DFT results

Compound & Symmetry & System & Functional & Remark & Result \\
\hline
single H adatom on clean TaC(100) & - & - & r2SCAN+rVV10 & this method missed its lab check on barriers & activation energy for adatom hopping along the easiest direction 0.783 eV \\
zincblende cadmium telluride & F-43m & As_{Te}–P_{Te}, charge +2, C1 symmetry & PBEsol at r2SCAN's lattice & the defect has a further local mode, which wasn't calculated & defect bond length d_P-As from a single-k-point calculation in the 64-site supercell 2.344 Å \\